DFT results

With DFT-PBEsol, we obtain for randomly distributed substitutional Ir on Ti sites in TiSi2 [Fddd] (Ti-site fraction 9%, overall site fraction 2.9/100) a density of 4.71 g/cm³ and a volume change from the perfect crystal with as many sites (uncertain by 0.5 points or more) of -0.7 %.